RbK₂GdV₂O₈ in P-3m1, No. 164
functional: r2SCAN meta-GGA
shear modulus: 27.9 GPa
Young's modulus: 70.4 GPa
Poisson ratio: 0.26
density: 3.86 g/cm³
hydrostatic bulk modulus: 47.9 GPa
universal anisotropy index: 0.86

C₆H₆N₂O₈U in Pc, No. 7
functional: r²SCAN+rVV10
shear modulus: 13.8 GPa
Young's modulus: 35.0 GPa
Poisson ratio: 0.27
density: 3.31 g/cm³
hydrostatic bulk modulus: 21.9 GPa
universal anisotropy index: 2.0